Simulation summary

r2SCAN run on LiCa2NiN2 [Pmmm] finished: r2SCAN plasma frequency = 3.32 eV, electrical resistivity of a square nanowire 8 nm wide at 300 K (r2SCAN) = 3.2 μΩ cm, phonon-limited resistivity at 77 K from the Ziman formula (r2SCAN) = 0.22 μΩ cm, temperature coefficient of the phonon-limited resistivity at 300 K = 0.47 % per K, r2SCAN Drude scattering time τ at 300 K = 134.5 fs, maximum-to-minimum directional resistivity ratio from the r²SCAN functional = 179.66